Simulation summary

| Formula | Symmetry | System | Theory | Remark | Result |
|---|---|---|---|---|---|
| Ga$_{6}$P$_{3}$Sb$_{2}$As | P1, triclinic | neutral As on the Sb site, 48-atom host supercell, chemical potentials taken from the elemental phases | DFT (LDA) | doubtful: it includes the strain energy of another functional's geometry | formation energy -0.45 eV |
| Mn$_{12}$Si$_{3}$Ge | Pm-3m, cubic | - | PW91 | doubtful | magnetic moment 0.26 Bohr magnetons per atom |